First-principles data

rev-vdW-DF2 gives Mg_3 on Si(111) terminated with 1 ML CH3, counted as one CH3 per top Si atom (before reaction with the surface) (remark: the same calculation in r2SCAN+rVV10 missed its lab check) an energy of the heaped or upright form less the flat-lying form of 0.15 eV.

DFT-PBEsol predicts that a 2-atom Sb cluster on monolayer MoTe2 (unreacted with the surface) (remark: the same calculation in r2SCAN+rVV10 missed its lab check) has an energy of the heaped or upright form less the flat-lying form of 0.05 eV.

DFT-PBEsol gives W_3 cluster on the clean m-WO3(001) surface (before reaction with the surface) (remark: the same calculation in r2SCAN+rVV10 missed its lab check; may include a change of the surface itself; an atom lies within the surface; rests on an intact structure that is metastable against reacting with the surface; the flat form may be barely stable, or a saddle; the flat form isn't level) an energy of the heaped or upright form less the flat-lying form of 0.35 eV.

rev-vdW-DF2 gives Mg_6 cluster on α-cristobalite SiO2(101) with 4.9 single silanols per nm² (before reaction with the surface) (remark: the same calculation in r2SCAN+rVV10 missed its lab check; may include a change of the surface itself; the flat form isn't level) an energy of the heaped or upright form less the flat-lying form of -0.61 eV.

DFT-PBEsol gives a 6-atom antimony cluster supported on β-Si3N4(10-10) bearing 4.5 NH2 and 4.5 NH per square nanometre (before reaction with the surface) (remark: the same calculation in r2SCAN+rVV10 missed its lab check; the flat form isn't level) an energy of the heaped or upright form less the flat-lying form of -1.21 eV.

r2SCAN+rVV10 predicts that a 4-atom Re cluster on Cu(100) (unreacted with the surface) (remark: this method missed its lab check; the heaped form may be barely stable, or a saddle) has an energy of the heaped or upright form less the flat-lying form of 2.19 eV.